SiO₂ in the amorphous state, reaction Si-O + HCl → Si-Cl + H-O of one molecule with one Si-O bond, one typical bond, r = 1.62 Å, θ(Si–O–Si) = 140°, nearest neighbors of attacked Si: 4 O, of leaving O: 2 Si | r²SCAN+rVV10 (remark: barely checked against measurements; a learned potential made the glass; probably about 0.2 eV too low, to judge by coupled cluster on molecules; the attacked bond doesn't fully break) | transition-state energy (relative to the free gas and the empty glass) 1.53 eV | activation barrier (from the molecule's lowest state beside the bond) 1.96 eV